Computed values

According to DFT (r2SCAN), a Zn atom (bonded to 4 O; 2.45 Å from the defect) at an O vacancy with one H 4.3 Å away (charge +1; as H on metal; the missing O was bonded to 3 Ga and 1 Zn; the metals nearest to the vacant site are Ga at 2.1 Å, Zn at 2.2 Å, Ga at 2.4 Å, Ga at 2.5 Å and Ga at 3.1 Å) in amorphous InGaZnO4 of low density (5.53 g/cm³) (remark: not checked against measurements; a learned potential made the glass; the structure isn't a minimum in HSE06; without the cell's charged background, about 0.2 eV higher per unit of positive charge; with the core hole its sign may differ) has an initial-state Zn 1s core-level binding energy shift relative to the Zn average in the defect-free film of 0.01 eV and an initial-state chemical shift of the Zn 1s XPS binding energy from the same atom's defect-free value of 0.13 eV.
According to r2SCAN ΔSCF on HSE06 geometries, a Ge atom (bonded to 1 P at 2.40 Å and 3 Ge at 2.45 to 2.48 Å; bonded to the added P; 2.0 Å into the Ge from the interface) at a Ge dangling bond (backed by two Ge and one O) with P in place of the Ge (charge 0; 0.6 Å into the Ge from the interface) in a stack of (001)Ge/SiO₂ structure (remark: atoms' shifts narrowly missed their lab check; one small model of the interface) has a XPS binding-energy shift of Ge 2p from the same atom's defect-free value of 0.09 eV.
According to r2SCAN on HSE06 geometries, the Al-Zn pair (Al(In)–Zn(In)) in c-In₂O₃ (charge 0, spin 1/2, on the In site with 6 O at a mean 2.18 Å and the In site with 6 O at a mean 2.19 Å, about C1 symmetry, nucleus: Zn with 4 O at 2.01 to 2.14 Å, part of the defect, 2.65 Å from the atom with the most spin) (remark: a lower, rearranged state exists) has a ⁶⁷Zn quadrupolar coupling constant CQ of -20.0 MHz and an atomic spin population (Voronoi partitioning) of 0.006 electrons.
At the r2SCAN+rVV10//rev-vdW-DF2 level, Si₂Cl₆(ad) → 2 SiCl₃(ad) on Si-terminated NbSi₂(101̄2), precovered with 13.7 Si per nm² (surface cell area 1.53 nm²) (remark: the same calculation in rev-vdW-DF2 missed its lab check on clean surfaces' barriers; the layer has a lower arrangement that the search missed; DFT didn't follow the whole path) shows a transition-state energy relative to the adsorbed reactant of 0.81 eV and an ETS − E(gas-phase reactant) of 0.21 eV.
At the r2SCAN+rVV10 level, Nb_3 cluster on α-cristobalite SiO₂(101) with 4.9 single silanols per nm² (unreacted with the surface) (remark: this method missed its lab check; may include a change of the surface itself; rests on an intact structure that is metastable against reacting with the surface) shows an energy change on going from the flat-lying to the heaped or upright form of 0.72 eV.
According to PBEsol on HSE06 geometries, N on O's site next to interstitial H in hexagonal La2O3 (space group P-3m1) (charge +1, spin 1/2, on the O site with 6 La at a mean 2.73 Å, about C1 symmetry, nucleus: La with 6 O at 2.32 to 2.76 Å and 1 N at 2.80 Å, 2.8 Å from the atom with the most spin) (remark: this charge is never the stable one; another electronic state than HSE06's; the isotropic part lacks core polarization) has a ¹³⁹La isotropic hyperfine coupling constant of -1.68 MHz and an anisotropic ¹³⁹La hyperfine coupling constant b (A∥ = a + 2b) of 22.7 MHz.
At the hybrid DFT (HSE06) level, Ir at the Al position in α-Al₂O₃ (space group R3̄c) (charge -2, spin 1, about C3 symmetry, nucleus: O with 4 Al at 1.84 to 2.00 Å, 4.87 Å from the atom with the most spin, mean of 3 alike) (remark: this charge is never the stable one) shows an oxygen-17 hyperfine interaction tensor eigenvalue closest to zero of -1.30 MHz, an intermediate-magnitude principal value of the ¹⁷O hyperfine tensor of -1.31 MHz, a ¹⁷O A-tensor eigenvalue of largest magnitude of -2.29 MHz and a core correction A1c to the ¹⁷O Fermi-contact hyperfine coupling of 0.17 MHz.
According to r2SCAN+rVV10, Os_1 on Rh(111) (remark: this method missed its lab check on metal adatoms; functionals disagree on its spin; the slab's magnetism may be an artefact) has an adsorption energy referenced to the isolated gas-phase atom (negative if bound) of -5.417 eV.
At the r2SCAN+rVV10 level, the band of the rock of NH2 bonded to Si (6 modes per cell) at the reacting site before the step N-H* + HfBr4 → N-HfBr3* + HBr on β-Si₃N₄(0001) with 6.0 NH₂/nm² and 6.0 NH/nm² (cell area 1.5 nm²) (remark: not checked against measurements) shows an absolute IR intensity A per cell (E-field perpendicular to the surface) of 15 km/mol.
At the HISS level, near-interface V_N, SiO₂ on the polar faces of GaN (depth 0.7 Å in GaN, interface 2 = N-polar (0001̄) GaN meeting SiO₂, 3 Ga + 1 Si nearest neighbours) (remark: one site in one model; a metastable level in HSE06; the defect moves or rebonds away from this site; includes a wider rearrangement of the stack; the same calculation in HSE06 missed its lab check) shows a defect transition level (+3/+2) above EV of GaN of 2.60 eV.
At the LAK on r2SCAN geometries level, an O atom (bonded to 2 Ga and 1 Zn; 2.31 Å from the defect) at an O vacancy holding two H (charge 0; as two H on metals; the missing O was bonded to 3 Ga; nearest metals Ga at 1.7 Å, Ga at 1.9 Å, Ga at 2.0 Å, Ga at 3.2 Å and Zn at 3.2 Å) in a-Ga-Zn-O (cation ratio Ga:Zn = 5:1) (remark: such values missed their lab check; a learned potential made the glass; includes a lasting rearrangement of the glass) shows a C_Q(¹⁷O) of 5.96 MHz.
According to hybrid DFT (HSE06), polar orthorhombic (Pca21) Hf0.5Zr0.5O2 with La on 3.12% of the cation sites and P on 3.12% of the cation sites (stress-free, one quasi-random Hf15Zr15LaPO64 cell, single domain, axis 1 the long one and 3 along the polarization as counted from fluorite) (remark: not checked against measurements) has a stress-form piezoelectric constant (e33) of -1.23 C/m2, a stress-form piezoelectric constant (e31) of -2.05 C/m2, a stress-form piezoelectric constant (e32) of -1.54 C/m2, a stress-form piezoelectric constant (e15) of -0.24 C/m2 and a stress-form piezoelectric constant (e24) of 0.56 C/m2.
At the DD-RSH-CAM level, C at the In position in cubic ordered In₀.₂₅Al₀.₇₅P (space group P4̄3m) (chemically ordered alloy) (remark: this method missed its lab check) shows an upper limit of the stable charge-state range of 1 e and a q_min (lowest stable charge state) of -1 e.
According to RPBE on rescaled r2SCAN geometries, a free-standing 0.52 nm thick (010) film of PdSi (space group Pnma) (3 atomic layers) (remark: this method missed its lab check on elements' work functions) has a workfunction ϕ of 4.45 eV.
At the RPBE on rescaled rev-vdW-DF2 geometries level, the TiN(100) surface with one N atom 2.1 Å below it replaced by Co (remark: the same calculation in rev-vdW-DF2 missed its lab check on pure metals; a lower state may have been missed; a lower magnetic state may have been missed) shows a substitution energy (Co taken from ferromagnetic solid Co, N returned to gaseous NH3 minus 3/2 H2) of 4.22 eV.
At the hybrid DFT (HSE06) level, the C-Mg pair (C(N)–Mg(Al)) in wurtzite AlN (space group P6₃mc) (charge 0, spin 1, about Cs symmetry, nucleus: N with 3 Al at 1.84 to 1.87 Å and 1 Mg at 1.99 Å, 3.33 Å from the atom with the most spin, mean of 2 alike) (remark: the ground state is unsure) shows an a_iso(¹⁴N) of 1.59 MHz, a ¹⁴N dipolar HFCC A_dip (A∥ = A_iso + 2A_dip) of 1.15 MHz, a CQ(¹⁴N) of -0.48 MHz, a quadrupolar asymmetry parameter ηQ of 0.67, an atomic spin population (Voronoi partitioning) of 0.039 electrons and a PAW-sphere s spin population of the atom of 0.002 electrons.